Calculated properties

crystal  symmetry  system  method  remark  computed band gap [eV]
(010)-oriented Cd3S2Te surface  Fdd2  19.2 Å thin film  HISS+SOC  -  2.2
Ba2CaRuO6  Fm-3m  (110) surface, 8.8 Å film  HSE06  not the ground state; doubtful: the run may have ended in a false, metastable or unconverged electronic or spin state  0.0